Simulation summary

When AlGa5N6 (R3) is calculated with mBJ, the reciprocal of the direction-averaged inverse hole effective mass is 0.615 m0.
When Bi2STeCl2 (P3m1) is calculated with LDA, the reciprocal of the direction-averaged inverse hole effective mass is 1.001 m0, the polycrystalline shear modulus in the Voigt-Reuss-Hill approximation is 14.00 GPa, the E_VRH is 35.90 GPa, the elastic modulus C11 is 61.20 GPa and the elastic modulus C12 is 24.06 GPa.
We ran WC on Li2CdZnSb2 (R3m) (remark: doubtful: the gap is so narrow that the bands may be inverted) and found that its reciprocal of the direction-averaged inverse hole effective mass is 0.074 m0.
When B2NP (P-4m2) is calculated with PBEsol (remark: doubtful: the gap is so narrow that the bands may be inverted), the reciprocal of the direction-averaged inverse hole effective mass is 0.245 m0.
When Y2Ag2TeSe3 (Cm) is calculated with WC, the reciprocal of the direction-averaged inverse hole effective mass is 0.419 m0.
We ran LDA on CsAcS2 (P6_3/mmc) and found that its reciprocal of the direction-averaged inverse hole effective mass is 1.089 m0, its polycrystalline shear modulus in the Voigt-Reuss-Hill approximation is 20.22 GPa, its E_VRH is 52.07 GPa, its elastic modulus C11 is 70.89 GPa and its elastic modulus C12 is 29.73 GPa.
When MgPb3S2Se2 (R3m) is calculated with r²SCAN+SOC (remark: doubtful: the gap is so narrow that the bands may be inverted), the reciprocal of the direction-averaged inverse hole effective mass is 0.133 m0.
We ran HLE17 on Ge2SnS2Te (P3m1) and found that its reciprocal of the direction-averaged inverse hole effective mass is 0.507 m0.
When Li3BaSr2P3 (R32) is calculated with r2SCAN (remark: doubtful), the reciprocal of the direction-averaged inverse hole effective mass is 0.287 m0.
We ran TASK on NiCr2SnO6 (R3) (remark: doubtful) and found that its reciprocal of the direction-averaged inverse hole effective mass is 5.258 m0.
We ran r2SCAN on LiBaAlBi2 (I-4m2) (remark: doubtful: the gap is so narrow that the bands may be inverted) and found that its reciprocal of the direction-averaged inverse hole effective mass is 0.057 m0.
We ran SCAN+rVV10 on AlY2LuO6 (P3m1) and found that its reciprocal of the direction-averaged inverse hole effective mass is 1.030 m0.
When BaLuO6Br (P312) is calculated with r²SCAN+D4 (remark: doubtful), the reciprocal of the direction-averaged inverse hole effective mass is 4.436 m0.
We ran PBEsol on CoIr3Sb4S4 (R3) and found that its reciprocal of the direction-averaged inverse hole effective mass is 0.473 m0, its polycrystalline shear modulus in the Voigt-Reuss-Hill approximation is 93.28 GPa, its E_VRH is 232.3 GPa, its elastic modulus C11 is 272.2 GPa and its elastic modulus C12 is 89.88 GPa.
We ran r2SCAN on InAlO3 (R-3) and found that its reciprocal of the direction-averaged inverse hole effective mass is 2.177 m0.
When ordered Sc0.5In0.5N (R3m) is calculated with r2SCAN, the reciprocal of the direction-averaged inverse hole effective mass is 0.915 m0.
When SrAgPO4 (Cmcm) is calculated with PBEsol, the reciprocal of the direction-averaged inverse hole effective mass is 1.480 m0, the polycrystalline shear modulus in the Voigt-Reuss-Hill approximation is 26.15 GPa, the E_VRH is 71.74 GPa, the highest Γ-point phonon frequency of the simulation cell is 1024 1/cm, the polycrystalline Poisson's ratio ν (Hill average) is 0.371 and the vL (polycrystal) is 5.074 km/s.
We ran r²SCAN+SOC on Zn3In3As2PTe3 (Cm) and found that its reciprocal of the direction-averaged inverse hole effective mass is 0.162 m0 and its excess enthalpy over a mechanical mixture of R3m ZnInAsTe and R3m ZnInPTe is 0.018 meV/atom.
We ran MS-B86bl on GaB4As2P2Sb (P1) and found that its reciprocal of the direction-averaged inverse hole effective mass is 0.267 m0 and its excess enthalpy over a mechanical mixture of I-4 GaB4P4Sb and I-4 GaB4As4Sb is 2.523 meV/atom.
When Ra2ZnF6 (P-3m1) is calculated with r2SCAN (remark: doubtful), the reciprocal of the direction-averaged inverse hole effective mass is 3.862 m0.
We ran PBEsol+D3(BJ) on LiGaSe2 (P-4m2) (remark: doubtful) and found that its reciprocal of the direction-averaged inverse hole effective mass is 0.417 m0.
We ran LDA on PbCdSSe (P6_3mc) and found that its reciprocal of the direction-averaged inverse hole effective mass is 0.688 m0.
We ran r2SCAN on RbLi2TeF (P4/mmm) and found that its reciprocal of the direction-averaged inverse hole effective mass is 0.547 m0.
We ran PBEsol on K2Na2SeTe (P4mm) (remark: doubtful) and found that its reciprocal of the direction-averaged inverse hole effective mass is 0.724 m0.